According to LDA, sodium- and boron-codoped wurtzite ZnO, with 16.7% and 16.7% of cation sites occupied, respectively (zero stress, one Zn32Na8B8O48 special quasirandom structure (SQS)) (remark: not checked against measurements) has a lattice constant a of 3.158 Å and a lattice constant c of 5.073 Å.
According to RPBE-D3//r2SCAN+rVV10, hexafluorobutadiene adsorbed on bare β-Si3N4(0001) (coverage 0.67 per nm², reacted: split into C2F3 (on N and Si), C2F2 (on N and Si) and F (on Si), 1 C-C and 1 C-F bonds opened) (remark: not checked against measurements; the surface is metastable, as it has a lower form; other products may be lower) has a reactive adsorption energy from the gas (negative if exothermic) of -6.83 eV.